Formula	Symmetry	Case	Method	Remark	Electron affinity [eV]
ScInN2	P3m1	(11-20) surface, 7.1 Å film	HSEsol	-	3.0
HfSSe	-	sheet	HSEsol	doubtful	4.8
BiSbSTe2	R3m	2D form, layer number N = 1	PBE+D3	doubtful	4.9
Ga2NAs	P3m1	(11-20) surface, 3.6 Å film	GGA-PBEsol	-	3.3
wurtzite SiGe	P63mc	(11-20) surface, 7.9 Å film, hydrogen-capped	GGA-PBE	-	3.1
Bi2SSeTe	-	2D form	GGA-PBE	doubtful	4.9
BeGePAs	R3m	(11-20) surface, 3.8-Å-thick slab	GGA-PBE	-	4.4
ordered K0.6Na0.4Cl	Immm	(010) surface, 12.1-Å-thick slab	HSE06@PBE	-	1.1
BiSb3Te3Se3	-	2D form	HSE	-	4.6
Hg2PBr	R3m	(11-20) surface, 4.3 Å film	PW91	-	3.9
GeBi2S2Te2	R-3m	(10-11) surface, 10.6-Å-thick slab	GGA-PBE	-	4.6
ordered Si0.5Ge0.25Sn0.25	P3m1	(11-20) surface, slab thickness 4.1 Å, H-passivated	HSE	-	2.4